Simulation summary

compound; case; theory; remark; d_avg of the bonds involved in the stretching mode [Å]; interatomic force constant along the bond axis, from the Cartesian Hessian [eV/Å²]
α-quartz SiO2(0001), bare and siloxane-reconstructed; "band of the antisymmetric C-H stretch of CH3 bonded to N (the lower in wavenumber of 2 such; 2 modes per cell) at the reacting site after the step SiMe3(NMe2) → SiMe3* + NMe2*, cell covering 1.4 square nanometres"; r2SCAN+rVV10; the product may have lower forms; 1.097; 28.5